DFT results

PBEsol gives substitutional Co on the Si site at the (112)[1-10] symmetric tilt grain boundary of C11b MoSi2 (with 1.22 solute atoms per square nanometre) (remark: not checked against measurements) an E_seg (best site, relative to the matching site in bulk MoSi2, negative if bound) of -1.43 eV.